DFT results

formula  symmetry  system  method  remark  result  measured
Mn9InGa2  P-62m  -  DFT (PBE)  doubtful: it includes the strain energy of another functional's geometry  energy of formation 0.19 eV per atom  -
TiPS3  R-3  sheet, 3 layers  PBE+D3(BJ)  doubtful  net moment 0.13 μB per atom  -
rock-salt InSe  Fm-3m  -  DFT (PBEsol)  -  bulk modulus 60 GPa  bulk modulus 51.2 GPa (rock-salt, high-pressure phase, extrapolated to zero pressure, powder XRD)
CaAs₃  C2/m  -  PET-OMAD-S (machine-learned potential)  -  shear modulus (Hill average) 27.18 GPa; Young's modulus (Hill average) 68.15 GPa; Poisson's ratio (Hill average) 0.254; longitudinal speed of sound in a polycrystal 4.082 km/s; transverse speed of sound in a polycrystal 2.345 km/s; elastic Debye temperature 275.7 K  -